First-principles data

Task: estimate the HSE06+D3 result for krypton (Kr) (space group Fm-3m) (at a pressure of 2 GPa).
Answer: lattice constant a 5.339 Å, density 3.658 g/cm³, mean distance to the nearest neighbour 3.775 Å, shortest distance from Kr to its first shell of neighbours 3.775 Å, longest distance from Kr to its first shell of neighbours 3.775 Å and change in volume -30.31 %
When Kr (fcc, Fm-3m) at ambient pressure is measured, a = 5.81 Å (below -157.39 C). When Kr (solid, Fm-3m) at ambient pressure is measured, the density is 3.09 g/cm³ (solidified gas).

Q: What does PBEsol give for Fe14AlSn (space group Cmmm) (-2% biaxial strain in the (010) plane)?
A: The lattice constant a is 5.700 Å, the lattice constant b is 8.088 Å, the lattice constant c is 7.811 Å, the density is 8.554 g/cm³, the mean distance to the nearest neighbour is 2.385 Å and the shortest distance from Al to its first shell of neighbours is 2.474 Å.

Q: What does r2SCAN give for LaAg5Se4 (space group C2/m)?
A: The lattice constant a is 8.636 Å, the lattice constant b is 14.39 Å, the lattice constant c is 4.403 Å, the density is 6.717 g/cm³, the mean distance to the nearest neighbour is 2.687 Å and the β of the conventional cell is 116.0 °.

Task: estimate the r2SCAN result for Cu2SnTe3 (space group Cmc21) (-2% biaxial strain in the (001) plane).
Answer: lattice constant a 12.69 Å, lattice constant b 7.307 Å, lattice constant c 7.233 Å, density 6.228 g/cm³, mean distance to the nearest neighbour 2.582 Å and shortest distance from Te to its first shell of neighbours 2.546 Å
In experiments on unstrained Cu2SnTe3 (cubic, F-43m), the density is 6.29 g/cm³ (X-ray density, X-ray diffraction).

Q: What does r2SCAN give for Hg3Be2S5 (space group R3m) (-1% strain applied along the [0001] axis)?
A: The lattice constant a is 3.850 Å, the lattice constant c is 49.04 Å, the density is 6.173 g/cm³, the mean distance to the nearest neighbour is 2.276 Å, the shortest distance from Be to its first shell of neighbours is 2.030 Å and the longest distance from Be to its first shell of neighbours is 2.309 Å.

Task: estimate the r2SCAN result for SRO (SrRuO3) (space group P63mc) (at a pressure of 10 GPa).
Answer: lattice constant a 5.334 Å, lattice constant c 4.952 Å, density 6.443 g/cm³, mean distance to the nearest neighbour 2.101 Å, shortest distance from Ru to its first shell of neighbours 1.965 Å and longest distance from Ru to its first shell of neighbours 1.981 Å
As measured, SrRuO3 (orthorhombic, Pnma) at ambient pressure has a density of 6.484 g/cm³.

Q: What does r2SCAN+rVV10 give for SnGe4Se4Te (space group R3m)?
A: The lattice constant a is 4.024 Å, the lattice constant c is 52.66 Å, the density is 5.752 g/cm³ and the mean distance to the nearest neighbour is 2.715 Å.

Q: What does PBEsol give for Ti2NbCo3 (space group Amm2)?
A: The lattice constant a is 4.254 Å, the lattice constant b is 2.690 Å, the lattice constant c is 13.94 Å, the density is 7.609 g/cm³, the mean distance to the nearest neighbour is 2.487 Å and the shortest distance from Ti to its first shell of neighbours is 2.407 Å.

Task: estimate the HSE06 result for double perovskite NaLa2TaO6.
Answer: lattice constant a 5.682 Å, lattice constant b 5.973 Å, lattice constant c 9.900 Å, density 6.897 g/cm³, mean distance to the nearest neighbour 2.097 Å and β of the conventional cell 124.1 °

Task: estimate the r2SCAN result for NiAgSn6 (space group R-3).
Answer: lattice constant a 6.446 Å, lattice constant c 16.13 Å, density 7.544 g/cm³ and mean distance to the nearest neighbour 2.572 Å

Task: estimate the r2SCAN result for Pb2HgSnTeSe3 (space group Pm).
Answer: lattice constant a 7.662 Å, lattice constant b 4.292 Å, lattice constant c 7.685 Å, density 7.793 g/cm³, mean distance to the nearest neighbour 2.898 Å and β of the conventional cell 112.2 °

Q: What does r2SCAN give for Nb2TaVGe4Sb4 (space group I4mm)?
A: The lattice constant a is 5.250 Å, the lattice constant c is 16.28 Å, the density is 8.847 g/cm³ and the mean distance to the nearest neighbour is 2.729 Å.

Task: estimate the r2SCAN result for Ti4NbCN4 (space group R3m).
Answer: lattice constant a 3.025 Å, lattice constant c 37.45 Å, density 5.914 g/cm³ and mean distance to the nearest neighbour 2.133 Å

Task: estimate the PBEsol result for YCoGe2 (space group Cmcm).
Answer: lattice constant a 4.092 Å, lattice constant b 16.39 Å, lattice constant c 4.096 Å, density 7.089 g/cm³ and mean distance to the nearest neighbour 2.466 Å

Q: What does HSE06 give for ZrSeTe (space group I212121) (-0.5% uniaxial strain along [010])?
A: The lattice constant a is 6.299 Å, the lattice constant b is 6.466 Å, the lattice constant c is 11.39 Å, the density is 4.264 g/cm³, the mean distance to the nearest neighbour is 2.602 Å and the shortest distance from Se to its first shell of neighbours is 2.529 Å.

Q: What does r2SCAN give for Sn2Si5C6Ge (space group R3m) (at a pressure of 7.5 GPa)?
A: The lattice constant a is 3.245 Å, the lattice constant c is 57.97 Å, the density is 4.925 g/cm³, the mean distance to the nearest neighbour is 1.930 Å, the shortest distance from C to its first shell of neighbours is 1.802 Å and the longest distance from C to its first shell of neighbours is 2.179 Å.